{"compound": "GaRbO2", "space_group": "I-42d", "method": "MACE-MPA-0 (machine-learned potential)", "formation energy per atom [eV per atom]": -1.95}
{"compound": "BeNaP", "space_group": "P-6m2", "method": "RPA@r2SCAN", "formation energy per atom [eV per atom]": -0.60}